DFT results

Compound & Symmetry & System & Functional & Remark & Result \\
\hline
Ag3 Yb5 & Fmmm, #69 & ytterbium-site hafnium (9-fold site), on 1 of 20 sublattice sites & SOGGA11 & doubtful: it includes the strain energy of another functional's geometry & substitution energy 1.64 eV \\
Bi1 P1 Sc2 & R3m, #160 & - & DFT (LDA) & doubtful: it includes the strain energy of another functional's geometry & energy of formation -1.08 eV per atom \\
As1 P3 & Pm, #6 & free-standing 2D crystal, 4 layers thick & r2SCAN+D3(BJ) & - & mean distance to the nearest neighbour 2.278 Å; height between the outermost atoms 13.57 Å \\
Ga3AlN2Sb2 & P1 & neutral Sb-on-Ga antisite (site 6 of 6), 32-atom cell, from the pure elements & DFT-HSE06 & doubtful: it includes the strain energy of another functional's geometry & defect formation energy 2.08 eV \\